DFT results

- W(CH₃)₆/CH₃CH₂OH process for W, W(CH₃)₆(g) + 3 CH₃CH₂OH(g) → W(s) + 3 CH₃CHO(g) + 6 CH₄(g): rev-vdW-DF2 (remark: this method missed its lab check, putting depositions too far uphill) electronic reaction energy -4.59 eV, reaction free energy with each gas at 1 bar (200 °C) -8.16 eV, reaction free energy with each gas at 1 bar (300 °C) -8.82 eV, reaction free energy with each gas at 1 bar (400 °C) -9.47 eV
- reaction MoBr₄(gas) + 3/2 H₂(gas) ⟶ Mo(solid) + 1/2 Br₂(gas) + 3 HBr(gas): RPBE//rev-vdW-DF2 (remark: this method missed its lab check, putting depositions too far uphill) electronic reaction energy 1.52 eV, reaction free energy with each gas at 1 bar (200 °C) 0.91 eV, reaction free energy with each gas at 1 bar (300 °C) 0.79 eV, reaction free energy with each gas at 1 bar (400 °C) 0.68 eV